Calculated properties

- BaAc2Tl3 [#123]: r2SCAN mean atoms-in-molecules (AIM) basin volume for Ba 31.3 Å³, mean atoms-in-molecules (AIM) basin volume for Ac 30.7 Å³, mean atoms-in-molecules (AIM) basin volume for Tl 42.0 Å³
- AmCl3 (americium trichloride) [#176]: r2SCAN mean atoms-in-molecules (AIM) basin volume for Am 18.8 Å³, mean atoms-in-molecules (AIM) basin volume for Cl 26.3 Å³